HSE gives In2Cu2Pd3 (R-3m, no. 166) ((0001) in-plane biaxial strain of +0.5%) a volume of 16.2 Å³/atom.